Computed values

* VCr2CAs [Cmcm]: r2SCAN meta-GGA shear modulus G 88 GPa, Young's modulus (Y) 219 GPa
* BFeMn [#12]: r2SCAN meta-GGA shear modulus G 135 GPa, Young's modulus (Y) 325 GPa
* cubic lead titanate: r2SCAN meta-GGA shear modulus G 103 GPa, Young's modulus (Y) 263 GPa [expt.: PbTiO3 (P4mm): Young's modulus 81 GPa (298 K)]
* AlO4W [#11]: r²SCAN+U shear modulus G 65 GPa, Young's modulus (Y) 167 GPa
* AlGaTiV5 [#65]: r2SCAN meta-GGA shear modulus G 67 GPa, Young's modulus (Y) 170 GPa
* LiMg8Mn2O15ScV3 [#8]: r²SCAN+U shear modulus G 110 GPa, Young's modulus (Y) 270 GPa
* Ta2Ni8Cu2Zn5Al3 [P4/mmm]: r2SCAN meta-GGA shear modulus G 65 GPa, Young's modulus (Y) 172 GPa
* Mg2SiO4 [Imma]: r2SCAN meta-GGA shear modulus G 94 GPa, Young's modulus (Y) 240 GPa [expt.: Mg2SiO4 (orthorhombic, Pnma): Young's modulus 201 GPa (293 K, polycrystal average from single-crystal data); Mg2SiO4 (wadsleyite (β)): shear modulus 114 GPa (single crystal, 298 K, isotropic aggregate value)]
* Al8Fe3LiPd4 [#166]: r2SCAN meta-GGA shear modulus G 76 GPa, Young's modulus (Y) 191 GPa
* Mg3VNiCu [F-43m]: r2SCAN meta-GGA shear modulus G 49 GPa, Young's modulus (Y) 121 GPa
* Fe3GaN4 [I-42m]: r2SCAN meta-GGA shear modulus G 69 GPa, Young's modulus (Y) 183 GPa
* CaI4Li4Se [#156]: r2SCAN meta-GGA shear modulus G 6 GPa, Young's modulus (Y) 15 GPa
* CoIrMn4 [#123]: r2SCAN meta-GGA shear modulus G 92 GPa, Young's modulus (Y) 225 GPa
* Fe6H [#123]: r2SCAN meta-GGA shear modulus G 63 GPa, Young's modulus (Y) 169 GPa
* Os7Ir3B10 [P-6m2], no spin: r2SCAN meta-GGA shear modulus G 178 GPa, Young's modulus (Y) 458 GPa
* Mn4Ir2H11 [P1]: r2SCAN meta-GGA shear modulus G 34 GPa, Young's modulus (Y) 88 GPa